Simulation summary

* HCl-dosed m-HfO2(-111), initially clean, at an uptake of 5.3 HCl nm⁻², 1.31 nm² cell: r2SCAN+rVV10 (remark: a rebuilt layer, which a real surface needn't reach) n_bb,broken per simulation cell 5
* CH3C(CH)OH adsorbed on Cu(111): rev-vdW-DF2 smallest bond length between C of the adsorbate and Cu of the surface 2.04 angstrom, largest C-H bond length inside the adsorbate 1.12 angstrom, d_max(C-C) within the adsorbate 1.50 angstrom, d(C–O) in the adsorbate 1.34 angstrom, d(O–H) in the adsorbate 0.99 angstrom
* β-Si3N4(0001) with 6.0 F and 6.0 NH per nm², surface N atom (bonded to 3 Si; 2.7 Å below the surface's top heavy atom; one of 12 alike): HSE06 ΔSCF on r2SCAN+rVV10 geometries (remark: its lab check passed, but had no case like this) N 1s core-electron binding energy (CEBE) relative to vacuum after calibration to a single measured line 402.82 eV
* formation of Al(CH3CH(CH2)CH3)* and F* from Al(CH3CH(CH2)CH3)F* on the Al-terminated (110) facet of Al3Ti: harmonic transition-state theory on RPBE//rev-vdW-DF2 decadic logarithm of the forward rate coefficient in s⁻¹ at 200 °C 7.4, decadic logarithm of the forward rate coefficient in s⁻¹ at 300 °C 8.4, decadic logarithm of the forward rate coefficient in s⁻¹ at 400 °C 9.1, log₁₀(k_−1/s⁻¹), reverse step, per site with θ = 1 for each reacting adsorbate, T = 300 °C 11.5
* melt-quenched amorphous InGaZnO4 (quench rate 270 K/ps), O atom (neighbours Zn at 1.98 Å (which has 4 O), Zn at 2.11 Å (3 O), In at 2.13 Å (6 O), In at 2.16 Å (5 O); 2.82 Å from the defect) at an O vacancy (charge 0; the missing O was bonded to 2 In and 1 Zn; nearest metals Zn at 1.7 Å, In at 1.8 Å, In at 2.3 Å, Ga at 3.2 Å and Ga at 3.2 Å): LAK on r2SCAN geometries (remark: such values missed their lab check; a learned potential made the glass) ¹⁷O C_Q 2.94 MHz, electric-field-gradient (EFG) asymmetry η 0.67
* pristine W(110), surface W atom (bonded to 10 W, and to O of the adsorbate; 0.1 Å above the adsorbate-free surface's top heavy atom; one of 2 alike) beside intact adsorbed Mo(CO)6, coverage 0.88 per nm²: r2SCAN+rVV10 (remark: at best metastable, as a reacted form is lower) lower end of the W–W bond-length range 2.69 angstrom, longest W–W bond length 3.26 angstrom, tungsten–oxygen bond distance to the adsorbate 2.25 angstrom
* Ti(OiPr)4 adsorbed on bare NiSi(010), in the setting Pnma, whose b is the shortest axis, coverage 0.44 per nm², intact: vdW-DF2 (remark: not checked against measurements; partly dissociated, with a bond stretched by over 18%; the thin slab distorts; the surface is metastable, as it has a lower form) adsorption energy, defined as E(adsorbate/surface) − E(surface) − E(free adsorbate) -1.69 eV
* N vacancy near the SiO2/polar-GaN interfaces, 1.3 Å into the GaN from interface 1, the Ga face, (0001), of GaN against SiO2: TASK (remark: one site in one model; one charge is only metastable; the defect moves or rebonds away from this site; includes a wider rearrangement of the stack; the same calculation in HSE06 missed its lab check) (-1/-2) charge transition level above the VBM of GaN 3.72 eV, (-1/-3) charge transition level above the VBM of GaN 3.73 eV